Simulation summary

When a neutral indium-on-aluminum antisite defect (In_Al) (site 2 of 5) in In2Al5As5Sb2 (space group Cm) (42-atom simulation cell, with respect to the elemental phases) is calculated with r2SCAN+D4 (remark: doubtful: it includes the strain energy of another functional's geometry), the formation enthalpy is 0.40 eV.